Relaxed structures from a DFT study of these cases:
- an O vacancy with added F near the interface of amorphous ZrO2 on amorphous Al2O3
- an O vacancy near the interface of amorphous ZrO2 on amorphous Al2O3

They can include metastable forms and reference structures, such as a clean host or a free molecule. Learned potentials proposed many of the starting structures, and made any amorphous part.

A periodic cell (Al52FO157Zr40, net moment 1 μB), relaxed in r2SCAN:
250
Lattice="11 0 0 0 11 0 0 0 23.5601" pbc="T T T"
O 0.712 4.491 0.104
Zr 0.043 6.552 0.141
Al 3.278 7.126 0.065
Zr 4.626 2.238 0.422
O 6.975 7.208 0.442
Zr 1.122 9.453 0.379
O 9.616 3.074 0.491
O 3.731 5.405 0.533
O 2.328 0.145 0.572
Zr 8.14 1.771 0.808
O 10.172 8.325 1.013
Zr 4.499 9.959 1.026
Zr 8.054 8.743 1.146
O 1.712 7.533 1.229
O 4.377 7.771 1.394
O 8.569 10.912 1.446
O 7.444 4.976 1.527
O 0.848 1.908 1.65
O 6.317 9.759 1.749
Zr 5.371 5.813 1.85
O 4.4 1.071 2.002
O 5.012 3.681 1.974
Zr 0.012 3.78 2.134
O 10.294 5.827 2.093
O 0.817 9.783 2.393
O 7.029 1.696 2.624
O 3.376 9.878 2.716
Zr 2.088 0.574 2.757
O 1.65 4.258 3.048
Zr 10.595 8.003 3.046
Zr 2.943 7.931 3.205
O 8.552 9.025 3.201
Zr 8.362 5.399 3.272
O 6.687 6.742 3.346
Zr 7.425 10.801 3.333
O 3.943 6.167 3.354
O 9.505 3.576 3.536
Zr 5.179 2.439 3.582
O 1.28 6.984 3.871
O 3.284 1.622 4.103
O 6.968 4.009 4.211
O 8.987 0.678 4.359
O 9.404 6.946 4.435
O 0.977 0.733 4.478
O 6.127 9.651 4.494
Zr 2.623 5.045 4.556
O 4.396 3.964 4.677
Zr 7.471 7.964 4.899
Zr 8.357 2.551 5.009
O 0.007 8.951 4.961
O 3.443 8.404 5.136
O 6.415 1.584 5.204
Zr 10.437 10.783 5.548
O 1.81 3.446 5.656
O 7.476 6.069 5.816
O 8.631 9.461 5.793
Zr 2.331 1.456 5.955
Zr 5.839 4.778 5.962
Zr 10.862 7.179 6.099
Zr 4.765 9.496 6.097
O 1.572 5.962 6.171
O 4.147 0.463 6.282
O 10.075 2.042 6.292
O 10.16 5.188 6.309
O 4.162 5.945 6.457
O 7.678 3.494 6.712
O 6.465 8.389 6.684
O 1.33 10.898 6.822
O 4.823 3.288 7.176
Zr 0.718 4.166 7.207
Zr 5.794 1.491 7.336
O 1.093 8.13 7.479
O 7.829 0.835 7.585
Zr 8.463 5.274 7.576
Zr 2.884 6.938 7.624
Zr 7.818 9.733 7.601
O 9.97 10.492 7.641
O 9.41 7.298 7.74
O 1.536 2.378 7.937
O 3.745 8.799 7.935
O 5.81 10.45 7.935
O 6.402 5.303 8.022
Zr 9.613 1.635 8.233
O 9.993 3.778 8.462
Zr 0.804 9.892 8.486
O 1.526 5.535 8.563
O 3.93 1.064 8.884
Zr 5.065 4.213 9.009
O 6.162 2.43 9.207
O 4.079 6.091 9.431
Zr 4.334 10.131 9.433
O 8.349 9.286 9.516
O 0.074 0.777 9.556
O 8.566 5.608 9.627
Zr 2.22 1.827 9.801
O 3.168 3.704 9.807
Zr 9.468 7.462 9.928
O 2.253 10.385 9.931
O 8.953 2.159 10.124
O 0.065 8.744 10.094
O 5.683 8.551 10.213
O 2.385 7.528 10.414
Zr 2.066 5.381 10.499
Zr 9.592 4.062 10.621
O 0.805 3.728 10.66
O 5.782 10.973 10.718
Zr 5.609 1.927 11.112
O 5.578 4.081 11.066
O 10.687 6.09 11.095
Zr 4.504 7.196 11.069
Zr 7.263 9.649 11.221
Zr 10.169 0.883 11.471
O 3.691 1.654 11.476
O 8.444 7.88 11.622
Zr 1.492 8.998 11.643
F 3.735 9.18 11.684
O 1.268 1.448 11.795
O 8.188 0.362 11.944
O 8.244 4.459 12.155
O 3.247 5.907 12.216
O 6.181 6.565 12.198
O 10.16 2.749 12.285
Al 6.528 4.827 12.284
O 10.883 10.103 12.328
Al 0.87 3.192 12.389
Al 2.724 1.247 12.93
Al 10.771 6.291 12.884
O 6.439 2.126 12.953
Al 7.552 7.361 13.136
O 1.123 7.475 13.051
O 0.678 4.801 13.22
O 6.931 9.11 13.18
O 2.086 10.459 13.382
Al 8.083 1.36 13.532
O 2.21 2.915 13.562
O 9.105 6.324 13.688
O 4.21 0.644 13.849
Al 2.759 6.579 13.824
O 9.793 0.761 13.859
O 6.62 4.655 14.045
Al 8.403 4.566 14.146
O 3.545 8.189 14.138
Al 0.285 10.688 14.079
Al 5.591 1.535 14.431
Al 3.55 10.008 14.44
O 8.621 2.834 14.474
O 7.008 0.473 14.72
O 4.381 5.888 14.669
Al 1.518 4.07 14.86
O 6.773 7.32 14.91
Al 6.84 9.707 14.853
O 0.836 1.191 15.08
Al 10.197 2.123 15.103
Al 4.908 7.552 15.197
Al 5.407 4.644 15.307
O 1.949 5.81 15.259
O 5.167 9.494 15.438
O 10.794 9.635 15.403
O 5.201 2.862 15.537
O 10.814 3.826 15.483
O 8.212 9.176 15.828
O 8.412 5.209 15.969
O 2.993 10.732 15.957
Al 8.191 7.305 16.097
Al 2.164 1.298 16.239
O 2.366 3.159 16.181
O 9.969 7.072 16.38
O 9.605 1.206 16.502
Al 10.217 5.172 16.61
Al 9.305 10.405 16.556
Al 0.045 8.446 16.688
O 4.337 7.388 16.865
Al 2.221 6.22 17.002
O 5.85 4.886 17.063
Al 4.339 10.279 17.157
O 5.232 0.755 17.272
Al 5.471 2.42 17.298
O 1.619 7.899 17.323
O 7.22 2.823 17.536
Al 7.636 4.626 17.507
O 0.684 5.479 17.54
O 7.358 7.163 17.688
Al 8.48 1.629 17.762
O 10.332 9.678 17.822
O 8.005 10.945 17.826
O 2.443 1.507 17.943
Al 2.511 3.351 17.97
Al 5.621 7.637 18.02
O 9.546 4.32 18.086
O 3.173 5.162 18.066
O 5.564 9.37 18.209
O 2.987 10.046 18.39
O 4.372 3.14 18.564
Al 4.884 4.969 18.627
Al 2.14 8.631 18.86
Al 6.94 10.169 18.954
O 1.131 3.519 19.131
Al 0.118 5.03 19.223
O 7.601 5.084 19.248
O 9.119 2.014 19.328
O 5.312 6.572 19.36
Al 10.677 10.342 19.438
Al 2.664 0.471 19.452
Al 8.008 6.909 19.469
O 9.748 6.786 19.629
O 0.836 0.597 19.753
Al 8.792 3.797 19.771
O 7.676 8.777 19.755
O 0.68 8.949 19.814
O 1.132 6.209 20.143
O 3.053 7.893 20.142
O 6.692 0.397 20.271
Al 0.969 2.277 20.384
O 5.323 4.401 20.412
O 2.723 1.976 20.463
Al 3.955 3.186 20.568
Al 0.009 7.514 20.576
O 9.43 10.727 20.596
Al 8.26 1.233 20.732
O 10.229 4.221 20.727
O 3.736 10.611 20.75
Al 2.693 6.288 20.988
O 7.826 3.001 21.057
Al 5.692 6.038 21.167
O 7.269 6.881 21.203
O 2.974 4.504 21.33
Al 5.263 0.255 21.441
Al 3.954 8.852 21.371
Al 7.234 8.619 21.473
O 5.046 2.191 21.573
O 5.653 9.334 21.683
Al 6.358 3.411 21.833
O 4.312 6.93 21.92
O 0.418 2.385 22.084
O 0.04 8.038 22.264
Al 9.49 10.552 22.361
O 8.437 0.953 22.498
Al 10.328 3.841 22.537
O 6.324 5.012 22.574
O 1.94 6.336 22.631
O 8.38 9.214 22.66
O 9.392 5.497 22.932
O 3.103 8.915 23.016
Al 2.48 4.533 23.101
O 0.039 10.934 23.076
O 5.095 0.335 23.216
O 2.743 2.76 23.426
Al 7.702 5.694 23.446
Al 1.252 1.51 23.478
O 6.573 2.66 23.493

A periodic cell (Al52FO157Zr40, charge +1), relaxed in r2SCAN:
250
Lattice="11 0 0 0 11 0 0 0 23.5601" pbc="T T T"
O 0.696 4.506 0.139
Al 3.278 7.131 0.07
Zr 0.016 6.556 0.154
Zr 4.611 2.253 0.419
Zr 1.109 9.461 0.378
O 9.601 3.092 0.514
O 3.72 5.405 0.547
O 7.073 7.237 0.522
O 2.307 0.147 0.581
Zr 8.118 1.794 0.811
Zr 4.478 9.979 1.031
O 10.1 8.284 1.057
Zr 8.04 8.892 1.065
O 1.664 7.546 1.267
O 4.373 7.77 1.404
O 8.583 10.936 1.44
O 7.441 4.97 1.584
O 0.84 1.927 1.67
O 6.311 9.801 1.747
Zr 5.352 5.787 1.863
O 4.346 1.076 1.997
O 5.003 3.672 1.998
O 10.213 5.856 2.118
Zr 0.001 3.793 2.151
O 0.782 9.79 2.403
O 6.976 1.633 2.606
O 3.354 9.873 2.718
Zr 2.09 0.59 2.769
O 1.621 4.298 3.07
Zr 10.664 8.031 3.061
O 8.509 8.931 3.121
Zr 2.975 7.924 3.222
Zr 8.298 5.337 3.378
O 3.946 6.143 3.364
O 6.662 6.693 3.379
Zr 7.439 10.785 3.401
Zr 5.179 2.4 3.586
O 9.497 3.584 3.571
O 1.277 7.021 3.89
O 3.29 1.616 4.117
O 6.959 3.935 4.226
O 9.06 0.701 4.257
O 9.402 6.951 4.408
O 0.997 0.732 4.493
O 6.092 9.595 4.456
Zr 2.643 5.019 4.59
O 4.406 3.934 4.687
Zr 7.471 7.946 4.879
Zr 8.37 2.503 5.033
O 10.958 8.953 4.967
O 3.444 8.383 5.147
O 6.475 1.479 5.18
Zr 10.438 10.81 5.547
O 1.821 3.428 5.672
O 7.514 6 5.747
O 8.547 9.586 5.696
Zr 2.352 1.437 5.983
Zr 5.828 4.765 5.973
Zr 10.866 7.164 6.098
Zr 4.78 9.476 6.1
O 1.58 5.948 6.172
O 4.172 0.443 6.272
O 10.059 1.982 6.29
O 10.174 5.178 6.311
O 4.154 5.922 6.447
O 7.685 3.457 6.726
O 6.491 8.348 6.665
O 1.337 10.884 6.825
O 4.844 3.264 7.176
Zr 0.734 4.16 7.229
Zr 5.808 1.463 7.364
O 1.095 8.113 7.472
O 7.832 0.815 7.628
Zr 8.473 5.247 7.563
Zr 2.885 6.932 7.634
Zr 7.833 9.708 7.584
O 9.968 10.455 7.619
O 9.379 7.325 7.688
O 1.529 2.359 7.942
O 3.755 8.783 7.931
O 5.826 10.411 7.923
O 6.404 5.3 7.995
Zr 9.613 1.617 8.259
O 9.998 3.759 8.449
Zr 0.8 9.878 8.489
O 1.527 5.535 8.568
O 3.941 1.045 8.858
Zr 5.075 4.203 9.017
O 6.168 2.42 9.217
O 4.092 6.082 9.43
Zr 4.336 10.116 9.437
O 8.358 9.285 9.511
O 0.059 0.748 9.559
O 8.583 5.608 9.6
Zr 2.235 1.815 9.803
O 3.178 3.696 9.785
Zr 9.464 7.465 9.925
O 2.257 10.388 9.919
O 8.96 2.163 10.134
O 0.07 8.731 10.093
O 5.693 8.547 10.211
O 2.395 7.526 10.401
Zr 2.079 5.38 10.507
Zr 9.6 4.069 10.63
O 0.817 3.73 10.656
O 5.788 10.971 10.703
Zr 5.632 1.919 11.13
O 5.586 4.076 11.066
O 10.682 6.087 11.095
Zr 4.516 7.194 11.069
Zr 7.271 9.653 11.218
Zr 10.172 0.887 11.487
O 3.706 1.652 11.465
O 8.448 7.876 11.614
Zr 1.497 8.996 11.649
F 3.74 9.184 11.666
O 1.282 1.452 11.786
O 8.184 0.374 11.947
O 8.248 4.462 12.149
O 3.253 5.91 12.213
O 6.188 6.562 12.198
O 10.175 2.759 12.288
Al 6.531 4.823 12.293
O 10.894 10.108 12.329
Al 0.886 3.196 12.389
Al 2.738 1.252 12.928
Al 10.774 6.293 12.884
O 6.45 2.143 12.966
O 1.127 7.479 13.041
Al 7.557 7.363 13.137
O 0.697 4.809 13.215
O 6.942 9.115 13.174
O 2.096 10.467 13.387
Al 8.09 1.367 13.544
O 2.223 2.92 13.562
O 9.11 6.326 13.686
O 4.228 0.648 13.836
Al 2.769 6.584 13.826
O 9.803 0.771 13.856
O 6.625 4.656 14.054
O 3.551 8.199 14.132
Al 0.297 10.698 14.086
Al 8.408 4.576 14.162
Al 5.598 1.544 14.437
Al 3.563 10.02 14.446
O 8.631 2.843 14.476
O 7.011 0.479 14.727
O 4.388 5.892 14.663
Al 1.525 4.088 14.862
O 6.776 7.334 14.909
Al 6.842 9.71 14.852
O 0.843 1.207 15.082
Al 10.208 2.14 15.105
Al 4.909 7.559 15.196
Al 5.404 4.645 15.314
O 1.955 5.829 15.262
O 5.169 9.503 15.441
O 10.8 9.648 15.405
O 10.819 3.848 15.485
O 5.2 2.858 15.556
O 8.214 9.189 15.834
O 8.416 5.224 15.974
O 3.015 10.771 15.959
Al 8.191 7.322 16.102
Al 2.168 1.326 16.244
O 2.371 3.183 16.186
O 9.969 7.089 16.388
O 9.617 1.225 16.505
Al 10.226 5.196 16.617
Al 9.305 10.424 16.557
Al 0.046 8.461 16.694
O 4.316 7.382 16.86
Al 2.243 6.249 17.006
O 5.841 4.902 17.069
Al 4.328 10.307 17.176
Al 5.476 2.434 17.323
O 1.617 7.921 17.34
O 5.249 0.763 17.353
O 7.224 2.852 17.532
Al 7.63 4.657 17.51
O 0.698 5.502 17.545
O 7.343 7.171 17.684
Al 8.485 1.66 17.755
O 10.332 9.697 17.823
O 8.003 10.978 17.818
O 2.453 1.536 17.95
Al 2.51 3.38 17.977
Al 5.603 7.644 18.015
O 9.554 4.365 18.105
O 3.175 5.179 18.084
O 5.54 9.373 18.205
O 2.969 10.07 18.401
O 4.381 3.164 18.595
Al 4.886 4.988 18.643
Al 2.124 8.655 18.878
Al 6.906 10.216 18.922
O 1.134 3.542 19.142
Al 0.121 5.048 19.224
O 9.099 2.056 19.329
O 7.588 5.111 19.253
O 5.3 6.594 19.371
Al 10.672 10.373 19.429
Al 2.656 0.499 19.459
Al 7.992 6.942 19.465
O 9.725 6.832 19.655
O 7.656 8.823 19.72
O 0.829 0.628 19.755
Al 8.785 3.834 19.78
O 0.667 8.98 19.84
O 1.11 6.234 20.166
O 3.037 7.913 20.162
O 6.673 0.42 20.275
Al 0.963 2.304 20.395
O 2.717 1.995 20.482
O 5.319 4.434 20.454
Al 3.947 3.209 20.579
Al 10.993 7.544 20.597
O 9.42 10.78 20.574
Al 8.233 1.277 20.723
O 10.227 4.237 20.739
O 3.724 10.629 20.765
Al 2.675 6.305 21.001
O 7.811 3.042 21.07
Al 5.689 6.079 21.186
O 7.253 6.935 21.199
O 2.957 4.523 21.345
Al 5.249 0.284 21.446
Al 7.224 8.674 21.427
Al 3.942 8.875 21.384
O 5.037 2.221 21.597
O 5.642 9.358 21.711
Al 6.345 3.462 21.847
O 4.299 6.953 21.944
O 0.408 2.403 22.101
O 0.036 8.065 22.3
Al 9.501 10.617 22.323
O 8.429 0.996 22.496
Al 10.312 3.849 22.546
O 6.331 5.065 22.614
O 8.382 9.279 22.609
O 1.926 6.349 22.655
O 9.386 5.5 22.942
O 3.085 8.926 23.04
Al 2.461 4.544 23.112
O 0.033 10.952 23.084
O 5.085 0.356 23.227
O 2.726 2.772 23.44
Al 1.241 1.526 23.491
O 6.559 2.701 23.508
Al 7.717 5.7 23.507

A periodic cell (Al52FO157Zr40, charge +2, net moment 1 μB), relaxed in r2SCAN:
250
Lattice="11 0 0 0 11 0 0 0 23.5601" pbc="T T T"
O 0.733 4.498 0.14
Al 3.309 7.126 0.074
Zr 0.054 6.545 0.172
Zr 4.631 2.242 0.424
Zr 1.135 9.454 0.378
O 9.624 3.082 0.516
O 3.764 5.396 0.529
O 7.118 7.232 0.474
O 2.333 0.138 0.579
Zr 8.139 1.782 0.82
Zr 4.501 9.971 1.034
O 10.13 8.273 1.061
Zr 8.068 8.877 1.061
O 1.708 7.539 1.246
O 4.403 7.761 1.406
O 8.613 10.925 1.425
O 7.454 4.958 1.592
O 0.867 1.921 1.668
O 6.338 9.792 1.735
Zr 5.363 5.769 1.881
O 4.369 1.063 1.997
O 5.014 3.657 1.996
O 10.239 5.845 2.117
Zr 0.022 3.783 2.164
O 0.808 9.776 2.403
O 6.993 1.622 2.601
O 3.377 9.866 2.72
Zr 2.103 0.577 2.772
O 1.641 4.291 3.069
Zr 10.68 8.024 3.073
O 8.522 8.925 3.119
Zr 2.997 7.918 3.222
Zr 8.31 5.328 3.394
O 3.964 6.133 3.369
O 6.681 6.693 3.365
Zr 7.449 10.771 3.397
Zr 5.187 2.385 3.589
O 9.51 3.574 3.577
O 1.3 7.014 3.862
O 3.299 1.601 4.118
O 6.966 3.926 4.222
O 9.064 0.688 4.262
O 9.41 6.944 4.409
O 1.001 0.723 4.492
O 6.097 9.589 4.451
Zr 2.65 5.019 4.598
O 4.409 3.921 4.677
Zr 7.472 7.941 4.878
Zr 8.375 2.493 5.034
O 10.97 8.941 4.972
O 6.476 1.47 5.174
O 3.45 8.367 5.154
Zr 10.445 10.8 5.548
O 1.825 3.425 5.67
O 7.512 5.991 5.735
O 8.558 9.564 5.697
Zr 2.352 1.433 5.983
Zr 5.823 4.755 5.964
Zr 10.84 7.159 6.118
Zr 4.781 9.472 6.099
O 1.557 5.949 6.16
O 4.171 0.438 6.277
O 10.062 1.984 6.289
O 10.154 5.169 6.312
O 4.132 5.898 6.431
O 7.673 3.446 6.725
O 6.488 8.343 6.662
O 1.336 10.88 6.829
O 4.836 3.255 7.165
Zr 0.72 4.151 7.217
Zr 5.809 1.46 7.356
O 1.085 8.109 7.476
O 7.832 0.808 7.614
Zr 8.457 5.234 7.566
Zr 2.873 6.93 7.615
Zr 7.83 9.703 7.581
O 9.964 10.449 7.619
O 9.366 7.316 7.697
O 1.515 2.354 7.939
O 3.747 8.777 7.925
O 5.823 10.408 7.926
O 6.389 5.301 7.981
Zr 9.608 1.612 8.254
O 9.986 3.755 8.453
Zr 0.793 9.872 8.488
O 1.506 5.534 8.554
O 3.934 1.044 8.87
Zr 5.056 4.203 9
O 6.161 2.422 9.206
O 4.071 6.08 9.419
Zr 4.327 10.108 9.43
O 8.342 9.279 9.512
O 0.053 0.744 9.558
O 8.562 5.597 9.604
Zr 2.22 1.809 9.799
O 3.16 3.693 9.767
Zr 9.446 7.458 9.929
O 2.247 10.378 9.925
O 8.945 2.154 10.128
O 0.053 8.726 10.094
O 5.671 8.54 10.213
O 2.377 7.522 10.401
Zr 2.068 5.373 10.484
Zr 9.584 4.06 10.623
O 0.8 3.732 10.665
O 5.767 10.964 10.711
Zr 5.604 1.917 11.103
O 5.562 4.077 11.052
O 10.658 6.081 11.101
Zr 4.491 7.188 11.066
Zr 7.252 9.648 11.214
Zr 10.157 0.875 11.476
O 3.68 1.668 11.464
O 8.421 7.868 11.616
Zr 1.48 8.991 11.642
F 3.72 9.168 11.684
O 1.258 1.447 11.789
O 8.173 0.359 11.947
O 8.224 4.463 12.157
O 3.217 5.904 12.211
O 6.157 6.553 12.206
O 10.147 2.747 12.284
Al 6.501 4.815 12.284
O 10.875 10.099 12.33
Al 0.858 3.19 12.39
Al 2.716 1.249 12.92
O 6.439 2.144 12.94
Al 10.748 6.288 12.885
O 1.105 7.468 13.049
Al 7.526 7.359 13.13
O 0.636 4.789 13.248
O 6.909 9.106 13.175
O 2.074 10.466 13.393
Al 8.078 1.364 13.529
O 2.2 2.919 13.564
O 9.081 6.329 13.697
O 4.215 0.635 13.812
Al 2.723 6.588 13.818
O 9.782 0.763 13.864
O 6.591 4.634 14.053
Al 8.383 4.564 14.119
O 3.525 8.194 14.145
Al 0.28 10.697 14.077
Al 5.58 1.541 14.392
Al 3.545 10.017 14.438
O 8.615 2.842 14.474
O 6.988 0.486 14.72
O 4.338 5.875 14.657
Al 6.819 9.719 14.842
Al 1.493 4.082 14.86
O 6.747 7.313 14.912
O 0.823 1.21 15.081
Al 10.187 2.133 15.103
Al 4.884 7.541 15.187
Al 5.342 4.613 15.279
O 1.906 5.829 15.267
O 10.789 9.653 15.411
O 10.793 3.842 15.535
O 5.154 9.498 15.454
O 5.165 2.82 15.556
O 8.202 9.186 15.807
O 8.414 5.209 15.965
O 3.025 10.789 15.953
Al 8.175 7.338 16.071
Al 2.153 1.327 16.232
O 2.35 3.189 16.185
O 9.952 7.102 16.377
O 9.601 1.221 16.504
Al 9.304 10.415 16.539
Al 10.213 5.248 16.577
Al 0.043 8.471 16.696
O 4.306 7.357 16.856
O 5.802 4.897 17.037
Al 2.205 6.241 16.999
Al 4.327 10.282 17.168
Al 5.438 2.389 17.317
O 1.605 7.912 17.343
Al 7.546 4.603 17.4
O 5.255 0.723 17.451
O 7.193 2.828 17.508
O 0.645 5.511 17.571
Al 8.445 1.621 17.735
O 7.358 7.173 17.678
O 10.321 9.696 17.828
O 7.978 10.95 17.783
O 2.442 1.532 17.938
Al 2.477 3.365 17.976
Al 5.601 7.62 17.995
O 3.126 5.17 18.076
O 9.507 4.4 18.151
O 5.529 9.335 18.215
O 2.967 10.063 18.385
O 4.362 3.167 18.572
Al 4.828 4.98 18.6
Al 2.141 8.646 18.875
Al 6.875 10.226 18.902
O 1.095 3.54 19.14
O 7.741 5.083 19.153
O 9.099 2.023 19.296
Al 0.147 5.095 19.28
O 5.318 6.544 19.334
Al 2.679 0.493 19.446
Al 8.072 7.056 19.412
Al 10.693 10.376 19.428
O 9.788 6.826 19.642
O 7.713 8.869 19.703
O 0.855 0.624 19.76
Al 8.845 3.744 19.817
O 0.69 8.984 19.838
O 3.079 7.913 20.145
O 1.158 6.249 20.186
O 6.685 0.422 20.26
O 2.75 2.009 20.448
Al 0.997 2.292 20.401
O 5.425 4.407 20.391
Al 4.004 3.199 20.554
Al 0.038 7.559 20.62
O 9.453 10.786 20.584
Al 8.249 1.236 20.724
O 10.245 4.247 20.752
O 3.747 10.632 20.751
Al 2.734 6.314 21.006
O 7.839 3.013 21.064
O 7.282 6.929 21.087
Al 5.727 6.063 21.165
O 3.044 4.53 21.318
Al 5.271 0.281 21.443
Al 7.258 8.667 21.412
Al 3.973 8.878 21.374
O 5.07 2.217 21.587
O 5.676 9.354 21.676
Al 6.384 3.442 21.858
O 4.346 6.946 21.922
O 0.435 2.403 22.097
O 0.08 8.064 22.315
Al 9.523 10.615 22.339
O 8.432 0.981 22.497
Al 10.348 3.848 22.571
O 6.397 5.064 22.573
O 1.969 6.331 22.647
O 8.418 9.26 22.594
O 9.421 5.492 22.947
O 3.124 8.916 23.028
Al 2.502 4.537 23.1
O 0.059 10.953 23.085
O 5.104 0.345 23.219
O 2.754 2.763 23.417
Al 1.264 1.516 23.493
O 6.579 2.699 23.511
Al 7.756 5.674 23.53
